interstitial C at the coincidence interface of C54 TiSi2(001) with bcc Ta(110), most stable site, one solute atom per 1.18 nm², matched at 6:15 surface cells, rotated by 10.7°, Ta strained by 1.6% and 0.2%, with a the shortest axis and c the longest; r2SCAN (remark: an idealized interface, with no sites tried inside the Ta); minimum C-Ta distance from the solute: 2.05 Å; minimum C-Ti distance from the solute: 2.27 Å; Bader charge of solute C: -1.99 e; Voronoi atomic volume of segregated C: 10.1 Å³